First-principles data

## SrCuAs2 in Cmcm
r2SCAN results
field gradient Vzz (Sr): 1.75 ×10²¹ V/m²
field gradient's asymmetry (Sr): 0.13
quadrupole coupling size (Sr): 12.9 MHz
highest NQR line (Sr): 2.14 MHz
field gradient Vzz (Cu): 1.80 ×10²¹ V/m²
field gradient's asymmetry (Cu): 0.66

## IrAgO4 in P-1
r2SCAN results
mean Bader charge (Ag): 0.95 e
mean Bader charge (Ir): 2.10 e
mean Bader charge (O): -0.76 e

## AlLa2Ge in P21/m
r2SCAN results
resistivity times mean free path along worst axis: 242 ×10⁻¹⁶ Ω m²

## Sn4BiTe3 in I4/mmm
r²SCAN+rVV10 results
mean Bader charge (Bi): -0.28 e
mean Bader charge (Sn): 0.56 e
mean Bader charge (Te): -0.66 e